First-principles data

r2SCAN+U+rVV10 run on MnH4P2O6 (C2/c, no. 15) finished: largest atom-resolved magnetic moment = 4.29 Bohr magnetons, saturation magnetic polarisation Js = 0.00 T, energetic preference for ferromagnetism over the lowest-lying alternative ordering = -1 meV per magnetic atom
r2SCAN+rVV10 run on Sn4InCo3Cs (P6/mmm, no. 191) (remark: the magnetic order is undecided) finished: largest atom-resolved magnetic moment = 1.34 Bohr magnetons, saturation magnetic polarisation Js = 0.19 T, magnitude of the spin polarisation of the Fermi-level density of states = 16 %, energetic preference for ferromagnetism over the lowest-lying alternative ordering = 0.0 meV per magnetic atom